Q: What does r2SCAN give for Ti-site Mn (Mn_Ti) (next to 2 Ir and 6 Ru) in intermetallic Ti₆Ru₅Ir in Immm, #71 (1 in 12)?
A: The density of electronic states g(E) within roughly 0.4 eV on either side of the Fermi level is 0.267 states/eV per atom, the spin polarization around the Fermi energy is 9.77 %, the net spin magnetic moment per cell is 4.737 Bohr magnetons and the maximum local spin moment is 4.049 Bohr magnetons.

Task: estimate the HSE06 result for a (100) slab of intermetallic CaRhBi in Pnma, #62 (3.6 Å film) (remark: doubtful: this k-mesh is coarse for a metal).
Answer: EA 3.2 eV

Task: estimate the r2SCAN+SOC result for a (001) slab of filled β-Mn-type Mo₃Pd₂N (6.8 Å film) (remark: doubtful: it includes the strain energy of another functional's geometry).
Answer: surface energy per unit area 2.7 J m⁻²

Task: estimate the PET-MAD-S 1.6 (machine-learned potential) result for Al-site Zn (Zn_Al) in intermetallic Zr₂V₃Al in R-3m, #166 (1 in 4).
Answer: substitution energy 0.7 eV